ZrRhAs in F-43m, #216 was studied in LDA (remark: without LO-TO splitting), where its top optical phonon equals 233 cm-1.
Within PET-OMAD-S (machine-learned potential), Zr2Ta2SiGe in Imma (-1% biaxial strain in the (001) plane) (remark: without LO-TO splitting) is found to have a top optical phonon of 343 cm-1.
CdSiN2 in I-42d, #122 ((001) biaxial strain, ε = +1.2%) was studied in LDA (remark: without LO-TO splitting), where its top optical phonon equals 904 cm-1.
Within PBEsol, baddeleyite-type HfO2 (uniaxially strained by +1% along [001]) (remark: without LO-TO splitting) is found to have a top optical phonon of 769 cm-1. As measured, unstrained HfO2 (monoclinic, P21/c) has a highest zone-centre phonon of 774 cm⁻¹ (highest Raman-active mode, Raman spectroscopy).
Cu3VS3Te in R3m, #160 was studied in PET-OMAD-S (machine-learned potential) (remark: without LO-TO splitting), where its top optical phonon equals 430 cm-1.
TiTeSe2S2 in P-1, #2 was studied in r²SCAN+D3(BJ) (remark: without LO-TO splitting), where its top optical phonon equals 321 cm-1.
Within BLYP, SrIrO6I in P312 (remark: without LO-TO splitting) is found to have a top optical phonon of 623 cm-1.
Within PBEsol, NbPdAl in I4mm (remark: without LO-TO splitting) is found to have a top optical phonon of 346 cm-1.